compound	symmetry	case	theory	remark	result
MnO2	Fd-3m	(001) surface, 4.0 Å film	HSE06	not the ground state	magnetic moment per atom 1.00 μB per atom
Pt₃Se₇TaTe	-	neutral antisite Te on the Pt sublattice (next to 4 Se and 2 Te) in a sheet, periodic cell with 36 atoms	r2SCAN	doubtful	work function φ 4.75 eV
radium cadmium phosphide RaCd₂P₂	P3̄m1, No. 164	substitutional Ge on the P site, 1 out of 12	PBEsol	doubtful: the moment doesn't fit the electron count, so bands are partly filled on this k-mesh	net spin magnetisation per cell 0.549 μ_B; highest spin magnetic moment among all atomic sites 0.081 μ_B
Cd₂K₂SSeTe	Cm, No. 8	-	SCAN	-	theoretical band gap 1.68 eV
La5Y3Sb8	R-3m	Hf substituting for Y, 1 in 6	r2SCAN	-	a 9.053 angstrom; length of lattice vector c 22.14 angstrom; mean distance between the dopant and its 6 nearest neighbours 3.018 angstrom; volumetric strain based on volume per atom -1.659 %
CdO	Pm-3n	(001) surface, 11.4 Å film	N12	-	EA 5.04 eV
InS₃Si	C2/m, No. 12	nanosheet, layer number N = 1	PBEsol+D3(BJ)	-	EA 4.23 eV
CaLa₄MgS₃Se₃	P2/m, No. 10	-	PBEsol	-	E_form -1.93 eV/atom
Ca₆PdBi₂ intermetallic	P6̄2m, No. 189	(101̄0) face, 21.7 Å thick film	HSE06	-	work function φ 2.87 eV
V₁₁Ir intermetallic	Immm, No. 71	(001) face, 6.2 Å thick film	SevenNet-0 (machine-learned potential)	-	specific surface energy 2.75 J m⁻²
Ca4MgGa3	P4/mmm	Al substituting for Ga (site 1 of 3), 1 in 12	PBEsol	-	DOS near EF (about ±0.4 eV) 0.488 states/eV per atom
Ca₄PdAg intermetallic	P4/mcc, No. 124	(110) face, 10.4 Å thick film	r2SCAN	-	average nearest-neighbour interatomic distance 3.051 angstrom; distance between the top and bottom atomic planes of the slab 9.960 angstrom; shortest interatomic distance 2.891 angstrom
indium bismuth sulfide In₃Bi₃S₈	R3̄m, No. 166	substitutional Cd on the In site (6-fold site), 1 out of 6	r2SCAN	-	DOS near EF (about ±0.4 eV) 0.204 states/eV per atom
Ca₂Ag₄ZnGa₃ intermetallic	P4̄m2, No. 115	neutral Ag vacancy (site 3 of 3), periodic cell with 30 atoms	r2SCAN	-	DOS near EF (about ±0.4 eV) 0.446 states/eV per atom
B4PAs2Sb	R3m	-	r2SCAN	-	cell volume per atom 14.2 Å³ per atom
CaTeO4	Pbcn	N substituting for O (next to 2 Te), 1 in 32	HSE06	-	theoretical widest gap in the density of states around EF 3.136 eV; theoretical energy separation between the highest filled and lowest empty states 3.136 eV; net spin magnetisation per cell 1 μ_B; highest spin magnetic moment among all atomic sites 0.753 μ_B
TiPdAu₂ intermetallic	Pmmn, No. 59	-	PET-OMat-S (machine-learned potential)	-	cell volume per atom 16.4 Å³ per atom
1T-Br₂V	-	-	r²SCAN+D3(BJ)	not the ground state	highest spin magnetic moment among all atomic sites 2.719 μ_B
barium gold zinc germanide Ba₂Au₃Zn₄Ge	P4̄m2, No. 115	substitutional Ag on the Au site (5-fold site), 6.67% Ag-doped	BLYP	-	DOS near EF (about ±0.4 eV) 0.479 states/eV per atom
manganese selenide MnSe	I4̄m2, No. 119	substitutional Al on the Mn site, 1 out of 16	LDA	doubtful: it includes the strain energy of another functional's geometry	substitution energy E_sub -0.44 eV
AgCu₇ intermetallic	Cmmm, No. 65	neutral antisite Ag on the Cu sublattice (site 3 of 3), periodic cell with 32 atoms	TASK	-	DOS near EF (about ±0.4 eV) 0.256 states/eV per atom
AuTeSe	P2/c	-	PBEsol	-	DOS near EF (about ±0.4 eV) 0.382 states/eV per atom
Ti₂In₃ intermetallic	P4/m, No. 83	-	PET-OMat-S (machine-learned potential)	-	G_VRH 44.75 GPa; isotropic Young's modulus in the Voigt–Reuss–Hill (VRH) scheme 114.1 GPa; elastic tensor component C11 136.7 GPa; elastic tensor component C12 51.22 GPa; elastic tensor component C13 67.33 GPa; elastic tensor component C33 115.1 GPa
MoPt₅ intermetallic	P6̄2m, No. 189	(101̄0) face, 12.4 Å thick film	r²SCAN+SOC	-	theoretical band gap 0.00 eV
(112̄0)-oriented rhombohedral BaBiO₃ surface	-	6.2 Å thick film	HSE06	-	specific surface energy 0.59 J m⁻²
titanium iridium silicide Ti₃Ir₂Si₃	Cmcm, No. 63	-	optB88-vdW	-	DOS near EF (about ±0.4 eV) 0.671 states/eV per atom
RhGeO4	Cmmm	-	PBEsol	-	lowest optical-branch frequency at the BZ center (negative for an imaginary mode) 127.9 cm-1
strontium lanthanum silver selenide SrLaAgSe₃	P2₁/m, No. 11	(010) face, 8.5 Å thick film	r2SCAN	-	theoretical band gap 2.06 eV
Sc₂HfZn₆ intermetallic	P6/mmm, No. 191	(101̄0) face, 19.3 Å thick film	r2SCAN	-	average nearest-neighbour interatomic distance 2.627 angstrom; distance between the top and bottom atomic planes of the slab 17.26 angstrom; shortest interatomic distance 2.456 angstrom
Co3Pd	-	(0001) film, about 8 Å thick, with W for the outermost Pd	PBEsol+DMFT	-	maximum long-time d-shell magnetic moment in the paramagnetic phase 0.769 μ_B; maximum short-time (τ = 0) d-shell moment 1.617 μ_B; quasi-particle mass in units of the bare band mass 2.220
rubidium potassium arsenide Rb₂KAs	P6₃/mmc, No. 194	-	SevenNet-0 (machine-learned potential)	-	cell volume per atom 42.4 Å³ per atom
Sn4S5Te3	P3m1	neutral Sn vacancy (site 1 of 4), 36-atom cell, from the pure elements	HSE06+D3(BJ)	doubtful: it includes the strain energy of another functional's geometry	formation energy 5.32 eV